First-principles data

gas-phase insertion pathway from VOCl3 + SiH2 to VO(SiH2Cl)Cl2 | ωB97M-V//ωB97X-D3(BJ) (remark: this method missed its lab check on activation energies) | enthalpy of the singlet transition state relative to the separated reactants at 298 K: -24.9 kJ/mol
gas-phase reaction Ru(acac)2(cod) + H2 → RuH(acac)(cod) + Hacac, acac: acetylacetonato, cod: 1,5-cyclooctadiene | r2SCAN-D4//ωB97M-V (remark: not checked against measurements; oxidative addition wasn't searched) | Δ‡H (one step, 298 K, from separated reactants): 90.3 kJ/mol
gas-phase reaction Ti(N(CH3)2)2Cl2 → TiH(N(CH3)2)Cl2 + CH3NCH2 | ωB97M(2)//PBE0-D3(BJ) (remark: the same calculation in ωB97M-V missed its lab check on main-group barriers; the saddle lies below the separated products) | activation enthalpy at 298 K (one step): 205.7 kJ/mol
gas-phase reaction Hf(CH3)2Cp2 + cyclo[OSiH2OSiH2] → Hf(OSiH2OSiH2CH3)(CH3)Cp2, second reactant: a molecular model of a siloxane ring of two Si; surface modeled: silica | ωB97M-V//ωB97X-D3(BJ) (remark: not checked against measurements) | enthalpy of the singlet transition state relative to the separated reactants at 298 K: 1.4 kJ/mol
gas-phase reaction Zr(NMe2)4 + HF → ZrF(NMe2)3 + HNMe2 | ωB97M(2)//PBE0-D3(BJ) (remark: not checked against measurements; the reactants first form a complex; the barrier from the reactants' complex may be much higher) | Δ‡H (one step, 298 K, from separated reactants): -49.3 kJ/mol
the gas-phase silylation Si(CH3)3(N(CH3)2) + Si2H6 → CH3Si(CH3)2SiH3 + SiH3N(CH3)2 | PW6B95-D3(BJ)//ωB97X-D3(BJ) (remark: not checked against measurements) | enthalpy of the singlet transition state relative to the separated reactants at 298 K: 165.3 kJ/mol
gas-phase allyl/hydride exchange Ni(C3H5)Cp + Si2H6 → Ni(H)Cp + CH2CHCH2SiH2SiH3 | ωB97M-V//ωB97X-D3(BJ) (remark: not checked against measurements) | transition-state enthalpy relative to the separated reactants at 298 K for the triplet pathway: 99.9 kJ/mol
addition reaction MoOCl3 + CH3OH → Mo(CH3O)(OH)Cl3 in the gas phase | r2SCAN-D4//ωB97X-D3(BJ) (remark: not checked against measurements) | enthalpy of the doublet transition state relative to the separated reactants at 298 K: 42.3 kJ/mol
gas-phase reaction CoCp(CO)2 + SiH(NH2)3 → CoH(CO)2 + Si(NH2)3(cyclo[CHCHCHCHCH]), second reactant: a molecular model of a hydride on nitride; surface modeled: silicon nitride | PBE0-D3(BJ)//ωB97X-D3(BJ) (remark: not checked against measurements; the saddle lies below the separated products; another of the model's groups binds in the highest saddle, which may lie too low; part of the path wasn't followed, so the barrier may be higher) | enthalpy of the singlet transition state relative to the separated reactants at 298 K: 160.1 kJ/mol
formation of PtH(SiH3)(CH3)2(CO)2 from Pt(CH3)2(CO)2 and SiH4 by gas-phase oxidative addition | r2SCAN-D4//ωB97X-D3(BJ) (remark: the same calculation in ωB97M-V missed its lab check on activation energies) | enthalpy of the singlet transition state relative to the separated reactants at 298 K: 78.7 kJ/mol
gas-phase reaction Al(N(CH3)2)2Cp → Al(CH3NCH2)Cp + HN(CH3)2 | ωB97M(2)//PBE0-D3(BJ) (remark: the same calculation in ωB97M-V missed its lab check on main-group barriers; the saddle lies below the separated products) | activation enthalpy at 298 K (one step): 216.3 kJ/mol
gas-phase reaction Ti(OtBu)4 → Ti(OH)(OtBu)3 + Me2C=CH2 | PBE0-D3(BJ) (remark: not checked against measurements) | enthalpy of activation at 298 K (one step): 221.3 kJ/mol | ΔS‡ (298 K, 1 bar), one step: 6 J/(mol K)
WOCl4 + Zn(C2H5)2 → WO(C2H5)Cl3 + Zn(C2H5)Cl (gas-phase ligand exchange) | ωB97M-V//ωB97X-D3(BJ) (ωB97X-V for some structures) (remark: not checked against measurements) | enthalpy of the singlet transition state relative to the separated reactants at 298 K: -23.8 kJ/mol
gas-phase oxidative addition Rh(C2H4)2(acac) + H2 → RhH2(C2H4)2(acac), acac: acetylacetonate | r2SCAN-D4//ωB97X-D3(BJ) (remark: the same calculation in ωB97M-V missed its lab check on activation energies) | enthalpy of the singlet transition state relative to the separated reactants at 298 K: 62.9 kJ/mol
gas-phase reaction GeMe3(vinyl) → GeHMe3 + C2H2 | r2SCAN-D4//PBE0-D3(BJ) (remark: not checked against measurements) | enthalpy of activation at 298 K (one step): 333.4 kJ/mol
gas-phase reaction SiH3Et → SiH2 + C2H6 | ωB97M(2)//PBE0-D3(BJ) (remark: the same calculation in ωB97M-V missed its lab check) | enthalpy of activation at 298 K (one step): 296.6 kJ/mol
gas-phase reaction MoEt6 + H2O → MoEt5(OH) + C2H6 | ωB97M(2)//PBE0-D3(BJ) (remark: not checked against measurements; the barrier from the reactants' complex may be much higher) | Δ‡H (one step, 298 K, from separated reactants): 67.6 kJ/mol
gas-phase reaction Zr(iBu)(NMe2)3 → ZrH(NMe2)3 + Me2C=CH2 | ωB97M-V//PBE0-D3(BJ) (remark: not checked against measurements) | enthalpy of activation at 298 K (one step): 119.9 kJ/mol | GTS − G_reactants at 298 K and 1 bar, single step: 123 kJ/mol | GTS − G_reactants at 500 K and 1 bar, single step: 124 kJ/mol | GTS − G_reactants at 700 K and 1 bar, single step: 125 kJ/mol
gas-phase reaction Sc(Me-amd)3 → Sc(Me-amd)2(CH3) + CH3NCNCH3, Me-amd: N,N'-dimethylacetamidinate | ωB97M(2)//PBE0-D3(BJ) (remark: the same calculation in ωB97M-V missed its lab check on main-group barriers; the saddle lies below the separated products; a bond opens before this saddle, over an unknown barrier) | activation enthalpy at 298 K (one step): 250.8 kJ/mol
gas-phase abstraction from SiCl(CH3)3 by SiH3 to form Si(CH3)3 and SiH3Cl | PW6B95-D3(BJ)//ωB97X-D3(BJ) (remark: the same calculation in ωB97M-V missed its lab check on activation energies) | enthalpy of the doublet transition state relative to the separated reactants at 298 K: 78.5 kJ/mol
gas-phase reaction WBr4 + NH3 → WBr3(NH2) + HBr | CCSD(T)//PBE0-D3(BJ) (remark: not checked against measurements; the barrier from the reactants' complex may be much higher) | Δ‡H (one step, 298 K, from separated reactants): 56.0 kJ/mol
gas-phase reaction SnMe3(NHMe) → SnHMe3 + HN=CH2 | CCSD(T)//PBE0-D3(BJ) (remark: not checked against measurements) | enthalpy of activation at 298 K (one step): 258.2 kJ/mol
SiH2Cl2 + AlH3 → SiH3Cl + AlH2Cl (gas-phase ligand exchange) | PBE0-D3(BJ)//ωB97X-D3(BJ) (remark: not checked against measurements) | enthalpy of the singlet transition state relative to the separated reactants at 298 K: -12.7 kJ/mol
the gas-phase reaction HiPr-amd → CH3CH(CH3)NHC(CH3)NH + CH3CHCH2, HiPr-amd: N,N'-diisopropylacetamidine | PBE0-D3(BJ) (remark: the same calculation in ωB97M-V missed its lab check on main-group barriers) | activation enthalpy at 298 K (one step): 256.1 kJ/mol | entropy of activation at 298 K and 1 bar for a single step: -6 J/(mol K)